Task: estimate the PBEsol result for rhombohedral tetraaluminium tricarbide (-3% uniaxial strain parallel to [1-100]).
Answer: strain energy per atom 9.558 meV/atom and σ (uniaxial, tension positive) -8.809 GPa

Q: What does PBEsol give for Hg2Ca3SrGe2 (No. 115)?
A: The formation energy per atom is -0.64 eV/atom.

Task: estimate the GLLB-SC result for AlSiTe3 (No. 12) ((001)-plane biaxial strain: +1.5%).
Answer: theoretical direct band gap 2.225 eV

Q: What does r²SCAN give for In4P3Sb (No. 25)?
A: The formation energy per atom is -0.31 eV/atom.